{"formula": "(10-11)-oriented Au2Sn3 surface", "sg": "#167", "case": "8.8 Å slab", "xc": "HSEsol+SOC", "electronic density of states near the Fermi level (within about 0.2 eV) [states/eV per atom]": 0.343}
{"formula": "Cu2I3", "sg": "#9", "xc": "r2SCAN", "electronic density of states near the Fermi level (within about 0.2 eV) [states/eV per atom]": 0.858}